He + V system (two neutral atoms in free space), lowest electronic state found, positive when V carries the partial positive charge by scalar-relativistic r²SCAN -> net electric dipole at a pair distance of 2 Å -1.08 D, net electric dipole at a pair distance of 2.2 Å -0.96 D, net electric dipole at a pair distance of 2.4 Å -0.79 D
an isolated pair of neutral B and Ti atoms, lowest electronic state found, positive if the Ti end is positive by scalar-relativistic r²SCAN -> net electric dipole at a pair distance of 0.8 Å 3.33 D, net electric dipole at a pair distance of 0.9 Å 4.11 D, net electric dipole at a pair distance of 1 Å 1.11 D, net electric dipole at a pair distance of 1.1 Å 3.37 D, net electric dipole at a pair distance of 1.2 Å 4.66 D, net electric dipole at a pair distance of 1.3 Å 5.34 D
gaseous SiH2F2, name: difluorosilane by ωB97M-V without VV10//ωB97X-D3(BJ) -> dipole moment μ 1.52 D, mean static electronic polarisability 3.86 Å^3
gaseous MoOCl2 by ωB97X-D3(BJ) -> μ 0.26 D
gaseous Ru(C11H17)(C7H5F6) (C11H17 has SMILES CCc1c(C)c(C)[c-](C)c1C, C7H5F6 has SMILES C=C(C=C([CH2-])C(F)(F)F)C(F)(F)F), from the crystal with space group P21, 2 formula units per primitive cell by rev-vdW-DF2 -> μ 4.57 D, average Ru-C bond distance 2.193 Å
gaseous HfMe3, name: trimethylhafnium by ωB97M-V without VV10//ωB97X-D3(BJ) -> dipole moment μ 0.54 D
gaseous SiBr(NMe2)2, name: bromobis(dimethylamido)silicon by ωB97M-V without VV10//ωB97X-D3(BJ) -> dipole moment μ 2.73 D
gaseous SiH3(NEt2), name: (diethylamino)silane by ωB97M-V without VV10//ωB97X-D3(BJ) -> dipole moment μ 1.21 D